## O vacancy near the amorphous SiO2/amorphous InGaZnO4 interface (model 2), 5.4 Å into the amorphous SiO2 from interface 1, total charge 0, reaction: Si-Si + a free H atom → Si• + H-Si, or a bridge of H
RPBE results
remark: one path at one site in one model; not checked against measurements
energy of the final state relative to the neutral site alone and a free H atom: -0.80 eV